DFT results

Formula & Space group & Functional & Plasma energy [eV] & Fermi velocity v_F (rms) [×10⁵ m/s] & Resistivity–mean free path product (ρλ) [×10⁻¹⁶ Ω m²] & ħω_p,min [eV] & Maximum Drude plasma frequency [eV] & Resistivity–mean free path product along the best axis [×10⁻¹⁶ Ω m²] \\
\hline
BaScIn2 & P4/mmm, tetragonal & r2SCAN meta-GGA & 4.02 & 4.89 & 16.8 & 3.01 & 4.44 & 14.0 \\
Ca3MgRh & C2/m, monoclinic & r2SCAN meta-GGA & 3.35 & 4.75 & 22.3 & 2.85 & 3.67 & 19.1 \\
Zr2AgC & Cmcm, orthorhombic & r2SCAN meta-GGA & 3.02 & 2.92 & 18.2 & 2.46 & 3.44 & 15.5 \\
WCr2Ni9 & P4/mmm & r2SCAN meta-GGA & 2.75 & 1.92 & 15.5 & 1.96 & 3.07 & 12.9 \\
Ti2Sn & I4/mmm & r2SCAN meta-GGA & 2.35 & 2.28 & 23.0 & 2.28 & 2.48 & 20.6 \\
CuSc5S4 & C2/m, monoclinic & r2SCAN meta-GGA & 2.54 & 3.25 & 26.2 & 2.24 & 2.74 & 23.0 \\
MoMn8Ru3 & P3m1, trigonal & r2SCAN meta-GGA & 1.57 & 1.24 & 28.0 & 1.07 & 1.77 & 22.6 \\
Pd4Au3Al2 & C2/m, monoclinic & r2SCAN meta-GGA & 5.87 & 8.09 & 12.2 & 4.37 & 7.04 & 8.97 \\
TiTaPdPt & P4mm, tetragonal & r2SCAN meta-GGA & 4.30 & 4.73 & 13.5 & 3.38 & 4.69 & 11.6 \\
Pt6CuZn10 & P-31m & r2SCAN meta-GGA & 5.55 & 7.49 & 12.7 & 5.40 & 5.85 & 11.4 \\
CuAgIn2 & Amm2, orthorhombic & r2SCAN meta-GGA & 7.79 & 12.2 & 10.3 & 7.26 & 8.21 & 9.26 \\
MgAgIn2 & I4/mmm, tetragonal & r2SCAN meta-GGA & 7.47 & 11.6 & 11.0 & 6.61 & 7.86 & 10.2 \\
SrSc4Pd5 & P4/mmm, tetragonal & r2SCAN meta-GGA & 4.80 & 5.57 & 12.6 & 2.67 & 5.57 & 9.68 \\
BaMg2RhGa & P4/mmm, tetragonal & r2SCAN meta-GGA & 3.22 & 5.20 & 27.4 & 2.83 & 3.89 & 17.8 \\
MnNbPdSe4 & Cm, monoclinic & r2SCAN meta-GGA & 1.78 & 2.27 & 38.4 & 0.91 & 2.27 & 24.6 \\
Er5Co4Si14 & P21/c & r2SCAN meta-GGA & 1.91 & 2.77 & 42.0 & 0.95 & 2.24 & 28.8 \\
ScMg3Ag2 & Pmc21, orthorhombic & r2SCAN meta-GGA & 3.42 & 4.10 & 18.9 & 2.51 & 4.13 & 13.6 \\
Zr2ZnGa3 & Fmmm, orthorhombic & r2SCAN meta-GGA & 4.01 & 6.12 & 19.4 & 2.46 & 6.00 & 9.14 \\
Ba2Au3As & Fmmm, orthorhombic & r2SCAN meta-GGA & 2.69 & 4.91 & 40.2 & 1.13 & 3.21 & 28.6 \\
Na2PtBr5 & Cmcm & r²SCAN+rVV10 & 2.57 & 10.9 & 80.9 & 0.10 & 4.44 & 27.0 \\
Hf2Ni12P7 & P-6, hexagonal & r2SCAN meta-GGA & 1.60 & 1.87 & 39.2 & 1.27 & 2.12 & 22.9 \\
Sc12HfIn3 & P4/mmm & r2SCAN meta-GGA & 1.70 & 1.96 & 36.2 & 1.44 & 1.82 & 31.0 \\
TbNiAl4 & Cmcm, orthorhombic & r2SCAN meta-GGA & 4.38 & 6.13 & 16.8 & 3.01 & 5.13 & 12.4 \\
HfSb & Cmcm, orthorhombic & r2SCAN meta-GGA & 2.30 & 2.85 & 28.0 & 2.19 & 2.37 & 26.4 \\